Relaxed structures from a DFT study of an O vacancy near the interface of GeO2 on Ge(001)

They can include metastable forms and reference structures, such as a clean host or a free molecule. Learned potentials proposed many of the starting structures, and made any amorphous part.

A reaction's end (FGe124H7O62), relaxed in r2SCAN:
194
Lattice="11.3532 0 0 0 11.3532 0 0.4811 -0.3806 28.5721" pbc="T T T"
O 4.983 4.836 0.114
H 4.339 9.255 0.06
O 5.781 0.596 0.573
O 3.147 2.824 0.828
O 8.56 8.22 0.795
H 11.142 5.422 1.024
Ge 7.21 1.371 1.306
Ge 2.015 7.414 1.289
Ge 9.741 9.467 1.314
Ge 1.952 1.644 1.435
Ge 4.269 4.022 1.517
Ge 10.173 4.351 1.52
Ge 3.846 9.148 1.484
Ge 7.434 7.101 1.661
Ge 0.18 8.385 2.653
Ge 3.038 11.165 2.694
Ge 8.586 11.181 2.651
Ge 0.164 2.739 2.755
Ge 5.909 2.78 2.829
Ge 2.93 5.62 2.756
Ge 5.718 8.342 2.862
Ge 8.729 5.582 3.021
Ge 10.057 1.25 4.09
Ge 1.511 9.866 4.146
Ge 4.477 1.242 4.15
Ge 1.537 4.182 4.198
Ge 7.171 9.848 4.173
Ge 7.25 4.156 4.319
Ge 4.384 6.893 4.283
Ge 10.203 7.033 4.264
Ge 3.009 2.707 5.533
Ge 8.695 2.674 5.604
Ge 2.946 8.408 5.583
Ge 8.664 8.443 5.57
Ge 0.1 11.239 5.59
Ge 5.802 5.529 5.716
Ge 0.186 5.57 5.687
Ge 5.837 11.242 5.66
Ge 1.559 1.313 6.971
Ge 10.091 4.121 7.034
Ge 7.26 7.01 7.014
Ge 4.389 9.804 7.02
Ge 10.056 9.828 7.046
Ge 7.273 1.292 7.061
Ge 4.385 4.082 7.07
Ge 1.594 6.988 7.078
Ge 2.965 -0.113 8.4
Ge 0.17 2.713 8.442
Ge 8.657 5.562 8.415
Ge 5.828 8.399 8.445
Ge 5.835 2.692 8.469
Ge 2.998 5.545 8.486
Ge 11.485 8.392 8.453
Ge 8.666 11.234 8.497
Ge 7.253 4.155 9.845
Ge 1.579 9.813 9.838
Ge 4.38 1.275 9.853
Ge 10.116 1.3 9.887
Ge 1.566 4.119 9.897
Ge 4.439 6.967 9.887
Ge 10.061 6.957 9.866
Ge 7.228 9.809 9.899
Ge 0.19 -0.146 11.28
Ge 5.761 -0.141 11.288
Ge 3.004 2.695 11.307
Ge 8.691 2.766 11.253
Ge 5.838 5.526 11.3
Ge 11.48 5.543 11.286
Ge 3.006 8.414 11.268
Ge 8.651 8.372 11.302
Ge 7.187 1.368 12.577
Ge 1.575 6.981 12.645
Ge 1.616 1.235 12.729
Ge 4.41 4.127 12.741
Ge 7.225 6.947 12.729
Ge 10.123 9.788 12.682
Ge 10.094 4.135 12.751
Ge 4.37 9.811 12.779
Ge 8.619 -0.059 13.883
Ge 5.832 2.69 14.149
Ge 11.56 2.659 14.099
Ge 2.948 5.568 14.093
Ge 11.575 8.364 14.134
Ge 8.668 5.577 14.163
Ge 5.768 8.337 14.152
Ge 2.984 -0.135 14.29
Ge 7.311 9.829 15.302
Ge 10.051 1.216 15.379
Ge 1.628 4.079 15.517
Ge 7.249 4.13 15.557
Ge 10.176 6.93 15.566
Ge 4.257 6.983 15.622
Ge 4.515 1.239 15.683
Ge 1.554 9.749 15.74
Ge 9.157 8.908 16.565
Ge 10.871 10.725 16.725
Ge 8.932 2.854 16.786
Ge 11.35 5.237 16.9
Ge 5.625 5.411 16.87
Ge 6.045 11.096 16.898
Ge 3.329 3.006 16.974
O 10.085 4.071 17.311
Ge 2.962 8.38 17.293
O 4.486 4.232 17.572
H 6.936 0.586 17.807
O 6.413 6.407 18.129
H 0.568 5.617 18.248
O 8.404 8.817 18.189
O 8.436 2.147 18.338
O 10.727 0.097 18.359
O 2.505 2.462 18.445
Ge 4.737 9.683 18.387
O 2.103 7.451 18.619
O 3.989 11.053 19.219
O 10.699 7.515 19.34
O 6.807 3.957 19.623
O 5.54 8.693 19.645
Ge 6.37 7.154 19.704
Ge 9.19 8.353 19.67
Ge 8.284 3.012 19.841
Ge 0.974 8.019 19.839
O 1.084 9.765 19.767
Ge 11.03 10.791 19.933
Ge 2.632 2.867 20.145
O 9.713 3.956 20.147
O 3.917 4.017 20.391
O 7.966 7.391 20.438
O 1.192 3.731 20.598
O 9.668 9.815 20.561
Ge 5.557 4.383 20.798
Ge 4.014 0.167 20.895
O 5.596 6.139 20.922
O 11.354 0.776 20.961
O 2.767 1.383 21.063
O 5.549 0.936 21.177
O 8.094 1.893 21.17
Ge 10.981 3.885 21.342
O 1.252 7.582 21.504
H 8.342 10.28 21.649
O 3.733 10.047 21.776
F 7.444 10.275 21.943
Ge 6.624 1.909 22.13
O 10.875 5.442 22.074
O 6.017 3.562 22.271
O 10.649 2.768 22.641
Ge 11.158 1.103 22.669
Ge 0.396 6.743 22.799
Ge 4.594 9.314 23.125
O 9.981 -0.021 23.252
O 3.352 2.788 23.559
O 10.396 7.594 23.572
O 1.209 0.948 23.699
O 7.042 1.464 23.743
O 7.637 6.54 23.691
Ge 6.032 7.33 23.724
H 3.878 3.498 23.947
O 1.649 6.284 23.933
O 4.649 6.187 23.985
O 3.228 8.644 24.043
O 5.115 10.767 23.984
Ge 6.593 0.034 24.631
Ge 2.059 2.205 24.576
Ge 9.191 6.769 24.583
Ge 3.153 6.973 24.557
O 7.967 10.312 24.77
Ge 9.557 -0.293 24.945
O 0.98 3.543 24.872
O 10.033 5.29 25.054
O 6.014 8.301 25.218
O 10.564 9.775 25.532
H 9.588 0.969 25.779
Ge 11.211 4.332 25.941
O 2.784 1.466 25.984
O 8.734 7.644 26.045
O 6.35 0.647 26.256
O 3.056 6.761 26.294
Ge 7.091 8.03 26.55
O 1.739 10.108 26.553
O 10.342 3.031 26.75
Ge 11.529 9.426 26.92
O 11.753 7.703 26.984
Ge 2.648 0.133 27.089
O 0.844 5.092 27.184
O 6.382 6.617 27.287
Ge 1.713 6.614 27.436
O 4.186 10.776 27.519
O 8.095 4.352 27.65
O 6.909 9.455 27.559
Ge 5.929 10.932 27.56
Ge 9.346 3.234 28.192
Ge 6.929 5.415 28.439
O 10.763 9.931 28.416
O 1.752 0.679 28.491
O 8.608 1.654 28.508

A reaction's end (FGe124H7O62), relaxed in r2SCAN:
194
Lattice="11.3532 0 0 0 11.3532 0 0.4811 -0.3806 28.5721" pbc="T T T"
O 5.033 4.857 0.064
H 4.404 9.234 0.082
O 5.901 0.403 0.622
O 3.174 2.852 0.793
O 8.568 8.266 0.798
H 11.102 5.464 1.04
Ge 7.233 1.36 1.325
Ge 2.051 7.487 1.318
Ge 9.764 9.495 1.309
Ge 1.96 1.691 1.403
Ge 4.296 4.063 1.469
Ge 3.88 9.2 1.5
Ge 10.157 4.392 1.577
Ge 7.42 7.137 1.607
Ge 2.96 5.657 2.733
Ge 0.19 8.422 2.66
Ge 3.038 11.213 2.681
Ge 8.633 11.214 2.668
Ge 0.186 2.78 2.756
Ge 5.906 2.801 2.801
Ge 5.737 8.373 2.865
Ge 8.693 5.634 3.022
Ge 4.475 1.283 4.139
Ge 10.086 1.29 4.099
Ge 1.518 9.908 4.141
Ge 1.561 4.226 4.185
Ge 7.194 9.88 4.168
Ge 7.24 4.178 4.306
Ge 4.399 6.923 4.278
Ge 10.192 7.071 4.255
Ge 3.018 2.748 5.528
Ge 5.841 -0.075 5.641
Ge 8.699 2.711 5.595
Ge 2.953 8.442 5.57
Ge 8.671 8.482 5.574
Ge 0.116 11.276 5.597
Ge 0.187 5.606 5.666
Ge 5.803 5.553 5.712
Ge 7.271 1.329 7.049
Ge 1.568 1.357 6.966
Ge 10.093 4.161 7.023
Ge 7.262 7.041 7.003
Ge 4.39 9.844 7.007
Ge 10.059 9.869 7.045
Ge 4.383 4.12 7.069
Ge 1.589 7.027 7.062
Ge 2.966 -0.072 8.394
Ge 0.17 2.752 8.43
Ge 8.658 5.601 8.407
Ge 5.827 8.434 8.427
Ge 11.483 8.429 8.447
Ge 8.66 -0.081 8.487
Ge 5.834 2.729 8.462
Ge 2.989 5.584 8.473
Ge 4.378 1.316 9.847
Ge 7.248 4.197 9.835
Ge 1.569 9.858 9.829
Ge 10.111 1.34 9.869
Ge 1.56 4.159 9.887
Ge 4.428 7.012 9.866
Ge 10.054 7 9.861
Ge 7.221 9.843 9.886
Ge 8.688 2.802 11.233
Ge 2.998 8.459 11.249
Ge 5.755 -0.108 11.274
Ge 11.521 -0.108 11.272
Ge 2.995 2.735 11.3
Ge 5.827 5.578 11.282
Ge 11.472 5.582 11.273
Ge 8.64 8.415 11.301
Ge 7.193 1.393 12.552
Ge 1.56 7.033 12.62
Ge 1.597 1.271 12.714
Ge 4.403 4.181 12.723
Ge 10.081 4.172 12.731
Ge 7.203 6.995 12.726
Ge 10.099 9.836 12.693
Ge 4.357 9.851 12.766
Ge 8.592 -0.016 13.914
Ge 5.844 2.729 14.095
Ge 11.537 2.694 14.08
Ge 2.932 5.631 14.066
Ge 8.649 5.609 14.138
Ge 11.558 8.403 14.12
Ge 5.75 8.395 14.157
Ge 2.955 -0.109 14.271
Ge 10.042 1.265 15.398
Ge 7.262 9.891 15.352
Ge 1.588 4.15 15.468
Ge 7.251 4.143 15.532
Ge 10.139 6.977 15.535
Ge 4.494 1.306 15.6
Ge 4.225 7.044 15.614
Ge 1.52 9.78 15.744
Ge 9.126 8.941 16.574
Ge 10.843 10.759 16.738
Ge 8.943 2.908 16.823
Ge 5.62 5.447 16.786
Ge 5.962 -0.151 16.912
Ge 3.32 3.074 16.857
Ge 11.324 5.3 16.874
Ge 2.917 8.419 17.32
O 10.09 4.127 17.368
O 4.456 4.294 17.518
H 6.857 0.706 17.805
O 6.535 6.42 17.976
H 0.599 5.73 18.178
O 8.421 8.779 18.203
O 2.537 2.393 18.295
O 10.703 0.108 18.376
O 8.474 2.171 18.375
Ge 4.656 9.779 18.4
O 2.103 7.486 18.67
O 10.7 7.463 19.424
O 3.848 10.979 19.412
O 6.614 3.848 19.469
Ge 6.371 7.192 19.534
O 5.602 8.752 19.493
Ge 9.186 8.326 19.705
O 1.042 9.773 19.774
Ge 2.447 2.932 19.948
Ge 8.138 3.028 19.851
Ge 0.961 8.029 19.902
Ge 10.966 10.772 19.951
O 0.905 3.698 20.175
O 3.677 4.112 20.298
O 9.442 4.089 20.301
O 7.914 7.349 20.394
Ge 5.359 4.417 20.57
O 5.393 6.159 20.564
O 9.637 9.786 20.572
Ge 3.787 0.289 21.009
O 11.294 0.766 20.968
O 2.603 1.559 21.003
O 7.885 1.932 21.189
Ge 10.9 3.928 21.251
O 5.395 0.836 21.412
O 1.279 7.664 21.584
O 11.015 5.472 21.995
Ge 6.419 2.032 22.15
O 5.815 3.689 22.114
O 3.254 10.495 22.204
H 6.446 6.837 22.325
F 5.566 9.018 22.327
O 10.783 2.839 22.606
Ge 11.186 1.145 22.668
Ge 0.503 6.706 22.854
O 9.95 0.132 23.313
Ge 4.319 9.679 23.311
O 3.472 2.686 23.55
O 1.23 0.938 23.701
O 10.495 7.443 23.72
O 6.809 1.656 23.794
H 3.879 3.514 23.842
Ge 6.35 6.64 23.793
O 1.813 6.186 23.903
O 4.727 5.904 24.143
O 3.339 8.504 24.09
O 7.89 5.854 24.25
O 5.012 10.801 24.435
Ge 2.174 2.124 24.572
Ge 3.301 6.833 24.606
Ge 6.542 0.224 24.745
O 7.909 10.487 24.714
Ge 9.4 6.577 24.827
O 6.266 8.085 24.823
Ge 9.541 -0.222 24.98
O 1.196 3.485 25.023
O 10.372 5.232 25.318
O 10.572 9.825 25.506
H 9.577 0.976 25.905
O 2.913 1.325 25.931
O 8.845 7.687 26.093
Ge 11.479 4.218 26.168
O 3.146 6.782 26.347
Ge 7.124 7.992 26.349
O 6.404 0.778 26.401
O 1.769 10.043 26.588
O 10.532 2.954 26.936
O 11.79 7.654 26.937
Ge 11.525 9.383 26.882
Ge 2.663 0.085 27.109
O 6.412 6.585 27.118
O 6.8 9.412 27.308
O 1.104 5.039 27.369
Ge 1.805 6.661 27.49
O 8.178 4.37 27.619
O 4.199 10.79 27.625
Ge 5.939 10.927 27.573
Ge 9.378 3.235 28.25
Ge 6.968 5.447 28.338
O 10.779 9.907 28.382
O 1.751 0.719 28.462
O 8.593 1.671 28.518

A reaction's end (FGe124H7O62), relaxed in HSE06:
194
Lattice="11.3532 0 0 0 11.3532 0 0.4811 -0.3806 28.5721" pbc="T T T"
H 4.315 9.277 0.076
O 4.976 4.859 0.154
O 5.794 0.581 0.573
O 8.562 8.234 0.829
O 3.142 2.828 0.867
H 11.154 5.429 1.039
Ge 7.202 1.361 1.323
Ge 2.011 7.408 1.303
Ge 9.745 9.474 1.337
Ge 1.949 1.649 1.458
Ge 4.263 4.027 1.539
Ge 10.176 4.361 1.531
Ge 3.836 9.151 1.506
Ge 7.435 7.109 1.671
Ge 0.178 8.383 2.667
Ge 3.028 11.167 2.716
Ge 8.583 11.183 2.671
Ge 0.158 2.743 2.768
Ge 5.901 2.775 2.84
Ge 2.924 5.624 2.775
Ge 5.714 8.344 2.873
Ge 8.726 5.585 3.031
Ge 10.053 1.253 4.102
Ge 4.471 1.242 4.165
Ge 1.53 4.184 4.21
Ge 7.165 9.849 4.185
Ge 1.504 9.864 4.159
Ge 7.246 4.155 4.324
Ge 4.379 6.897 4.295
Ge 10.199 7.034 4.275
Ge 3.004 2.71 5.541
Ge 8.692 2.676 5.612
Ge 2.942 8.411 5.591
Ge 8.659 8.444 5.576
Ge 0.094 11.24 5.599
Ge 5.798 5.529 5.721
Ge 0.181 5.572 5.697
Ge 5.833 11.243 5.67
Ge 1.554 1.315 6.974
Ge 10.086 4.122 7.041
Ge 7.257 7.01 7.016
Ge 4.384 9.806 7.027
Ge 7.27 1.294 7.067
Ge 4.38 4.083 7.074
Ge 1.591 6.99 7.083
Ge 10.05 9.829 7.052
Ge 2.96 -0.11 8.403
Ge 0.166 2.713 8.444
Ge 8.653 5.565 8.417
Ge 5.826 8.399 8.445
Ge 5.831 2.693 8.471
Ge 2.993 5.545 8.488
Ge 11.48 8.393 8.455
Ge 8.661 11.235 8.501
Ge 7.248 4.158 9.844
Ge 1.574 9.815 9.836
Ge 4.376 1.278 9.853
Ge 10.112 1.301 9.886
Ge 1.562 4.12 9.897
Ge 4.436 6.968 9.883
Ge 10.057 6.96 9.867
Ge 7.224 9.809 9.899
Ge 8.688 2.768 11.248
Ge 5.757 -0.14 11.284
Ge 11.538 -0.145 11.277
Ge 2.999 2.697 11.307
Ge 5.832 5.528 11.296
Ge 11.476 5.544 11.282
Ge 3.004 8.415 11.261
Ge 8.648 8.376 11.302
Ge 7.185 1.37 12.568
Ge 1.574 6.982 12.635
Ge 1.611 1.234 12.724
Ge 4.405 4.13 12.736
Ge 10.09 4.135 12.744
Ge 7.219 6.949 12.721
Ge 10.12 9.791 12.682
Ge 4.364 9.812 12.772
Ge 8.616 -0.053 13.879
Ge 5.829 2.689 14.136
Ge 11.555 2.66 14.09
Ge 2.943 5.572 14.086
Ge 8.662 5.578 14.149
Ge 5.763 8.339 14.142
Ge 11.577 8.367 14.12
Ge 2.979 -0.137 14.28
Ge 7.304 9.834 15.29
Ge 10.045 1.226 15.376
Ge 1.621 4.079 15.506
Ge 7.244 4.131 15.539
Ge 10.175 6.934 15.539
Ge 4.254 6.989 15.611
Ge 4.509 1.239 15.663
Ge 1.55 9.748 15.729
Ge 9.161 8.913 16.535
Ge 10.871 10.731 16.711
Ge 8.924 2.865 16.782
Ge 5.62 5.409 16.849
Ge 11.34 5.241 16.879
Ge 6.037 11.102 16.887
Ge 3.325 3 16.952
O 10.067 4.093 17.285
Ge 2.961 8.381 17.28
O 4.486 4.222 17.526
H 6.931 0.599 17.788
O 6.405 6.383 18.117
H 0.571 5.631 18.218
O 8.428 8.795 18.159
O 8.424 2.168 18.332
O 10.745 0.075 18.354
O 2.531 2.445 18.429
Ge 4.733 9.688 18.377
O 2.105 7.442 18.594
O 4.01 11.044 19.238
O 10.705 7.491 19.326
O 6.816 3.969 19.636
Ge 9.2 8.328 19.638
O 5.55 8.678 19.598
Ge 6.372 7.145 19.678
O 1.08 9.729 19.742
Ge 8.285 3.022 19.839
Ge 0.976 7.99 19.818
Ge 11.043 10.764 19.922
Ge 2.648 2.861 20.122
O 9.724 3.943 20.144
O 3.928 4.013 20.358
O 7.971 7.373 20.394
O 9.677 9.788 20.523
O 1.196 3.702 20.56
Ge 5.554 4.393 20.788
Ge 4.04 0.164 20.907
O 5.594 6.144 20.899
O 11.402 0.712 20.974
O 2.816 1.399 21.059
O 5.571 0.915 21.215
O 8.085 1.918 21.17
Ge 11 3.865 21.324
O 1.235 7.559 21.482
H 8.364 10.21 21.591
O 3.77 10.05 21.792
F 7.483 10.199 21.921
Ge 6.626 1.929 22.135
O 10.911 5.405 22.082
O 6.002 3.568 22.257
O 10.68 2.732 22.603
Ge 11.206 1.08 22.668
Ge 0.398 6.729 22.789
Ge 4.606 9.317 23.149
O 10.046 -0.038 23.277
O 3.361 2.844 23.614
O 10.392 7.558 23.564
O 1.258 0.974 23.693
O 7.032 1.488 23.748
O 7.629 6.549 23.674
Ge 6.025 7.328 23.723
O 1.658 6.3 23.916
H 3.887 3.542 24.013
O 4.643 6.194 23.984
O 5.143 10.759 24.005
O 3.243 8.645 24.06
Ge 6.602 0.063 24.644
Ge 2.067 2.23 24.6
Ge 9.177 6.754 24.572
Ge 3.153 6.975 24.56
O 7.978 10.356 24.771
O 0.951 3.531 24.895
Ge 9.578 -0.288 24.954
O 10.01 5.284 25.07
O 6.016 8.283 25.217
O 10.532 9.768 25.589
H 9.624 0.985 25.773
O 2.773 1.497 26.015
Ge 11.189 4.332 25.954
O 8.712 7.628 26.025
O 6.35 0.651 26.271
O 3.039 6.746 26.291
Ge 7.083 8.022 26.548
O 1.714 10.164 26.545
O 10.324 3.043 26.773
Ge 11.535 9.446 26.949
O 11.786 7.735 27.034
Ge 2.65 0.155 27.102
O 0.818 5.112 27.183
O 6.389 6.616 27.3
Ge 1.715 6.609 27.446
O 6.886 9.45 27.541
O 4.184 10.789 27.513
Ge 5.924 10.931 27.563
O 8.075 4.335 27.695
Ge 9.339 3.232 28.216
O 1.768 0.682 28.513
Ge 6.922 5.419 28.454
O 10.79 9.937 28.455
O 8.622 1.656 28.556

A reaction's end (FGe124H7O62), relaxed in HSE06:
194
Lattice="11.3532 0 0 0 11.3532 0 0.4811 -0.3806 28.5721" pbc="T T T"
O 5.028 4.88 0.104
H 4.376 9.262 0.097
O 5.912 0.396 0.608
O 3.168 2.858 0.832
O 8.571 8.279 0.831
H 11.117 5.466 1.056
Ge 7.224 1.347 1.336
Ge 2.05 7.483 1.337
Ge 9.768 9.5 1.337
Ge 1.958 1.694 1.427
Ge 4.291 4.067 1.491
Ge 3.872 9.206 1.523
Ge 10.162 4.398 1.589
Ge 7.423 7.143 1.615
Ge 0.188 8.417 2.678
Ge 3.03 11.216 2.705
Ge 8.627 11.214 2.688
Ge 0.181 2.781 2.771
Ge 5.9 2.793 2.811
Ge 2.956 5.659 2.754
Ge 5.736 8.373 2.876
Ge 8.691 5.636 3.032
Ge 10.082 1.291 4.112
Ge 4.47 1.282 4.155
Ge 1.556 4.226 4.199
Ge 1.512 9.906 4.156
Ge 7.188 9.879 4.182
Ge 7.236 4.175 4.311
Ge 4.396 6.926 4.29
Ge 10.189 7.07 4.269
Ge 3.013 2.749 5.537
Ge 8.696 2.712 5.602
Ge 2.95 8.444 5.579
Ge 8.667 8.481 5.582
Ge 0.109 11.275 5.607
Ge 5.837 -0.076 5.653
Ge 0.182 5.605 5.678
Ge 5.801 5.552 5.717
Ge 1.562 1.357 6.971
Ge 10.087 4.16 7.03
Ge 7.258 7.04 7.007
Ge 4.385 9.844 7.015
Ge 7.268 1.331 7.055
Ge 4.378 4.121 7.074
Ge 1.585 7.028 7.068
Ge 10.053 9.869 7.053
Ge 2.96 -0.071 8.397
Ge 0.165 2.751 8.434
Ge 8.653 5.602 8.411
Ge 5.824 8.433 8.429
Ge 8.655 -0.081 8.492
Ge 5.829 2.73 8.465
Ge 2.984 5.583 8.477
Ge 11.478 8.429 8.45
Ge 4.373 1.317 9.848
Ge 7.242 4.199 9.836
Ge 1.563 9.859 9.829
Ge 10.105 1.341 9.871
Ge 1.555 4.159 9.888
Ge 4.424 7.012 9.866
Ge 10.049 7.001 9.862
Ge 7.215 9.842 9.887
Ge 8.682 2.803 11.231
Ge 2.995 8.46 11.244
Ge 5.749 -0.109 11.272
Ge 11.514 -0.108 11.27
Ge 2.989 2.736 11.3
Ge 5.819 5.578 11.28
Ge 11.467 5.582 11.27
Ge 8.636 8.416 11.3
Ge 7.187 1.394 12.547
Ge 1.558 7.034 12.611
Ge 1.591 1.269 12.709
Ge 4.395 4.182 12.72
Ge 10.077 4.172 12.725
Ge 7.197 6.996 12.719
Ge 10.094 9.837 12.69
Ge 4.35 9.852 12.761
Ge 8.587 -0.014 13.909
Ge 5.834 2.727 14.088
Ge 11.532 2.695 14.072
Ge 2.926 5.634 14.06
Ge 8.643 5.609 14.126
Ge 5.744 8.395 14.148
Ge 11.557 8.404 14.106
Ge 2.947 -0.111 14.263
Ge 7.255 9.892 15.341
Ge 10.034 1.271 15.389
Ge 7.242 4.146 15.515
Ge 1.58 4.151 15.457
Ge 10.136 6.98 15.513
Ge 4.482 1.304 15.59
Ge 4.221 7.048 15.604
Ge 1.514 9.777 15.729
Ge 9.128 8.944 16.551
Ge 10.842 10.764 16.721
Ge 8.928 2.913 16.808
Ge 3.308 3.071 16.845
Ge 5.615 5.448 16.773
Ge 5.952 -0.152 16.9
Ge 11.309 5.301 16.855
O 10.067 4.139 17.331
Ge 2.909 8.417 17.305
O 4.458 4.282 17.476
H 6.85 0.704 17.792
O 6.513 6.41 17.973
H 0.585 5.727 18.16
O 8.443 8.758 18.178
O 2.528 2.413 18.289
O 10.734 0.089 18.366
O 8.456 2.186 18.357
Ge 4.646 9.78 18.39
O 2.089 7.466 18.632
O 10.692 7.441 19.424
O 3.865 10.98 19.414
O 6.633 3.867 19.48
Ge 6.37 7.192 19.523
O 5.6 8.744 19.456
Ge 9.19 8.318 19.684
O 1.044 9.726 19.75
Ge 8.145 3.033 19.84
Ge 2.467 2.944 19.942
Ge 0.958 7.991 19.877
Ge 10.993 10.748 19.934
O 0.931 3.701 20.209
O 3.703 4.12 20.257
O 9.47 4.063 20.287
O 7.911 7.36 20.372
O 9.652 9.778 20.534
Ge 5.371 4.427 20.568
O 5.41 6.164 20.564
Ge 3.812 0.291 21.006
O 11.376 0.706 20.97
O 2.663 1.586 20.999
O 7.881 1.941 21.172
Ge 10.908 3.903 21.257
O 5.411 0.831 21.428
O 1.266 7.608 21.551
Ge 6.43 2.037 22.144
O 5.815 3.682 22.098
O 11.019 5.413 22.059
O 3.282 10.496 22.196
H 6.414 6.824 22.326
F 5.579 9.02 22.325
O 10.757 2.776 22.569
Ge 11.234 1.109 22.655
Ge 0.504 6.688 22.849
O 10.041 0.057 23.307
Ge 4.338 9.684 23.306
O 3.481 2.754 23.606
O 1.281 0.973 23.686
O 10.5 7.421 23.716
O 6.818 1.668 23.787
Ge 6.345 6.628 23.797
H 3.884 3.575 23.911
O 1.824 6.21 23.896
O 3.374 8.506 24.091
O 4.725 5.905 24.169
O 7.892 5.855 24.23
O 5.041 10.808 24.415
Ge 2.18 2.159 24.592
Ge 3.303 6.843 24.613
Ge 6.558 0.241 24.74
O 7.93 10.523 24.695
Ge 9.393 6.573 24.82
O 6.275 8.068 24.824
Ge 9.569 -0.226 24.965
O 1.154 3.483 25.03
O 10.352 5.249 25.37
O 10.537 9.817 25.575
H 9.622 1.008 25.842
O 2.894 1.368 25.962
O 8.829 7.673 26.079
Ge 11.465 4.224 26.187
O 3.131 6.794 26.349
Ge 7.119 7.983 26.349
O 6.412 0.77 26.398
O 1.747 10.1 26.577
Ge 11.535 9.404 26.919
O 10.524 2.967 26.961
O 0.465 7.685 26.992
Ge 2.667 0.11 27.119
O 6.422 6.583 27.132
O 6.779 9.408 27.287
O 1.102 5.049 27.371
Ge 1.812 6.66 27.506
O 4.202 10.802 27.604
Ge 5.939 10.925 27.565
O 8.158 4.35 27.665
Ge 9.374 3.231 28.273
Ge 6.963 5.449 28.354
O 10.817 9.912 28.432
O 1.77 0.718 28.486
O 8.611 1.669 28.561
